Calculated properties

Ni$_3$Sn$_4$ (010) (C2/m, monoclinic), top layer Ni$_3$Sn$_4$, then Ni$_3$Sn$_4$ / r²SCAN / outward relaxation of surface Ni atoms relative to the slab center: -0.15 Å